DFT results

Ru(CO)* on CO-precovered Ru(0001), 7.9 CO nm⁻², periodic surface cell of 1.02 square nanometres; rev-vdW-DF2 (remark: an adsorbed state may be short-lived); nearest-neighbor distance from adsorbate Ru to surface Ru 2.35 Å; d(C_ads–Ru_surf), shortest 2.01 Å; Ru–C bond distance in the adsorbate 2.02 Å; C–O bond distance in the adsorbate 1.18 Å